First-principles data

GaN:Ge (P63mc, [Ge] = 1.2×10²¹ cm⁻³, 2.78% of Ga sites) (periodic charge-neutral doping, pristine r2SCAN lattice constants, SOC not included) was studied in TASK on r2SCAN geometries (remark: the same calculation in HSE06 missed its lab check), where its ΔE_BM (pristine host, rigid-band model, equal electron density) equals 1.516 eV, its optical mass for the same number of electrons added to the frozen bands of the undoped host equals 0.445 mₑ and its bare plasma frequency ω_p of the pristine host under rigid-band n-type doping to the same carrier density equals 1.95 eV.
gaseous NbF5(NH3) (name: amminepentafluoroniobium) was studied in ωB97M-V//ωB97X-D3(BJ) (remark: not checked against measurements), where its ionisation energy (vertical) equals 13.33 eV, its adiabatic ionization energy (cation is a weakly bound complex of fragments) equals 10.58 eV, its vertical electron affinity equals 0.56 eV, its adiabatic electron affinity equals 1.40 eV and its E(neutral) − E(anion) at the anion's equilibrium geometry equals 2.08 eV.